DFT results

isolated slab with 2 metal-atom layers built from bulk P21/c Hf0.5Zr0.5O2 in the (001) orientation, alternating Hf and Zr planes, 2 O per surface per 27 Å² cell replaced by 2 F each / r²SCAN+rVV10 (remark: not checked against measurements) / surface stress along the 5.11 Å cell edge (tensile positive) -0.45 N/m / surface stress τ transverse to the 5.11 Å unit-cell edge (τ > 0 tensile) 0.98 N/m / magnitude of the surface shear stress along the 5.11 Å cell edge 0.20 N/m